DFT results

[r2SCAN molecular dynamics] Si(100)-(2×1), with one F on each dimer atom, one impact of a neutral 50 eV Ar atom, incident along the normal, on a line that passes 1.31 Å from Si 2.5 Å below the top and 0.63 Å from Si 3.9 Å below the top, slab at 0 K (remark: not checked against measurements; one trajectory, not a mean): relaxed depth of the Ar that stays (below the host's highest atom, negative above it) = 2.5 Å, distance from the Ar that stays to the nearest Si atom (after relaxing) = 2.58 Å, number of the slab's bonds left broken (between the atoms that remain, after relaxing) = 3, number of new bonds in the slab (between the atoms that remain, after relaxing) = 2